Computed values

According to r2SCAN, the recoil ejection of S from the surface of initially bare Cu(110), then modified (added S: 2.8 per nm²) (kick along the outward normal to the S atom, which has 5 S-Cu bonds to the surface and is outermost, 0.72 nm² cell at 0 K) has a mean length of its S-Cu bonds to the surface before the kick of 2.35 Å, a pre-kick Bader charge of the kicked S of -0.73 e and a mean Bader charge on the bonded Cu neighbors before the kick of 0.13 e.